DFT results

According to phonons alone in r2SCAN, at 300 K, MgTi3N4 [Cmmm, #65] has a mean free path of electrons at 300 K in r2SCAN of 3.9 nm.
According to phonons alone in r2SCAN, at 300 K, ScAl2C2 [P-3m1, #164] has a mean free path of electrons at 300 K in r2SCAN of 8.1 nm.
According to phonons alone in r2SCAN, at 300 K, Th3Ti2N6 [I4/mmm, #139] has a mean free path of electrons at 300 K in r2SCAN of 2.8 nm.
According to phonons alone in r2SCAN, at 300 K, BaAuGe3 [I4mm] has a mean free path of electrons at 300 K in r2SCAN of 10.2 nm.